First-principles data

MnGaO$_3$ (#2); r2SCAN; bulk modulus 145 GPa
BaSc$_2$IrGe (#129); r2SCAN; bulk modulus 21 GPa
Sc$_4$As$_3$Se (#187); r2SCAN; bulk modulus 90 GPa
Be$_3$ScN$_3$ (#194); r2SCAN; bulk modulus 215 GPa
Mg2Ni3Al2 (I4/mmm); r2SCAN; bulk modulus 98 GPa
CsHf$_2$Zr$_2$N$_5$ (#164); r²SCAN+rVV10; bulk modulus 165 GPa
CaPb$_2$CdTe$_2$O$_{12}$ (#147); r²SCAN+rVV10; bulk modulus 111 GPa
Mn2Ti3SnO12 (P-421m); r2SCAN; bulk modulus 233 GPa
MgRh$_2$Ga (#225); r2SCAN; bulk modulus 175 GPa
Zn$_2$Ga$_2$O$_5$ (#63); r2SCAN; bulk modulus 68 GPa
Mn$_3$Ir$_2$Sb$_3$ (#44); r2SCAN; bulk modulus 89 GPa
Y2CrO6 (Pnma); r2SCAN; bulk modulus 69 GPa
LiMg$_2$Pd (#225); r2SCAN; bulk modulus 62 GPa
W3CrTc8Si4 (Pm-3m); r2SCAN; bulk modulus 288 GPa
CsNb$_3$O$_6$ (#8); r²SCAN+rVV10; bulk modulus 65 GPa
K2Ti2O5 (C2/m); r2SCAN; bulk modulus 69 GPa
Ru$_3$BeGaSi (#156); r2SCAN; bulk modulus 245 GPa
NiZn$_4$ (#229); r2SCAN; bulk modulus 89 GPa
orthorhombic RhGe; r2SCAN; bulk modulus 170 GPa
TlCa$_2$Mo$_2$ReO$_{12}$ (#88); r2SCAN; bulk modulus 59 GPa
LiCuMg$_{10}$Zn$_{16}$Te$_{27}$ (#160); r2SCAN; bulk modulus 43 GPa
Tl4TiO4 (P42/n); r²SCAN+rVV10; bulk modulus 22 GPa
Mg$_4$RuRh$_6$P$_6$ (#229); PBEsol; bulk modulus 182 GPa
MgIn8 (I4/mmm); LDA; bulk modulus 50 GPa